DFT results

Ti₂PdRhZn₂In₂ (P4̄m2, tetragonal) / PET-OMat-S (machine-learned potential) (remark: without LO-TO splitting) / highest-frequency Γ mode without LO–TO splitting 238 cm⁻¹
ScTi2N (Cmmm) / HSE (remark: without LO-TO splitting) / highest-frequency Γ mode without LO–TO splitting 611 cm⁻¹